Simulation summary

trigonal Al6P3AsSb2 [P3m1] by PBEsol -> volume 24 Å³ per atom
orthorhombic SnPb5SiO8 [Imm2] by MACE-MPA-0+D3(BJ) (machine-learned potential) -> volume 20 Å³ per atom